- CH₃C(CH₂)O(a) → CH₂C(CH₂)O(a) + H(a) on the Ru(10-15) facet: rev-vdW-DF2 TS C···H distance (bond cleavage) 1.48 Å, TS imaginary mode frequency with a frozen slab (absolute value) 711 cm⁻¹, net charge on the adsorbate at the saddle point (Bader partitioning) -0.54 e, zero-point energy contribution to the forward activation barrier -0.14 eV